We ran HSE06 on Ca on Hf's site next to a vacancy of O in monoclinic HfO2 in P21/c (remark: the host may rearrange around Ca_Hf–v_O(+2); a lower state of Ca_Hf–v_O(+2) may be missing; the host may rearrange around Ca_Hf(0)) and found that its complex binding energy (positive means attraction) for Fermi level at the host's own trapped hole's level is 0.88 eV.